DFT results

Calculations on Y$_{3}$TaS$_{7}$ in Cmcm with HSE06 yield a calculated band gap of 1.57 eV.
With PBEsol, we obtain for MnCo$_{5}$P in P4/mmm a calculated band gap of 0.00 eV.
Calculations on C$_{2}$F$_{6}$Se in P2$_{1}$/m (at 3 GPa) with PBEsol+D3(BJ) yield a calculated band gap of 2.82 eV.
With HSE06, we obtain for Mg$_{2}$TiO$_{4}$ in Imma (on the lattice of Mg2SiO4) a calculated band gap of 5.35 eV.